Crystal  System  Functional  Remark  ¹⁷O quadrupolar coupling constant C_Q [MHz]
amorphous InGaZnO4 of low density (4.75 g/cm³)  O atom (bonded to 1 Ga and 2 Zn; 2.95 Å from the defect) at interstitial H (charge +1; as a hydroxyl; nearest metals Ga at 2.4 Å, Ga at 2.6 Å, Zn at 2.7 Å, Zn at 2.9 Å and In at 3.2 Å)  HSE06 on r2SCAN geometries  such values missed their lab check; a learned potential made the glass  5.49